r2SCAN predicts that monoclinic In₃Au₄Ag₂ (No. 12) has a mean atomic volume of 20.0 Å³ per atom.